We ran Boltzmann equation in PET-MAD, on a structure that the potential relaxed and DFT didn't on Cu2BeTiSe4 (space group P-42m) (temperature: 300) and found that its MLIP-BTE fraction of phonon thermal conductivity arising from intermode tunneling at 300 K is 1 %, its 4ph share of the total scattering rate of heat-carrying phonons at 300 K (phonon BTE with an ML potential) is 12 % and its thermal-conductivity-weighted median phonon mean free path at 300 K from the BTE with a machine-learning interatomic potential is 79.3 nm.

When Cu₂TaCs₅P₄ (space group P1̄) (temperature: 300) is calculated with Boltzmann equation in PET-MAD, on a structure that the potential relaxed and DFT didn't, the MLIP-BTE fraction of phonon thermal conductivity arising from intermode tunneling at 300 K is 35 %, the 4ph share of the total scattering rate of heat-carrying phonons at 300 K (phonon BTE with an ML potential) is 15 % and the thermal-conductivity-weighted median phonon mean free path at 300 K from the BTE with a machine-learning interatomic potential is 5.2 nm.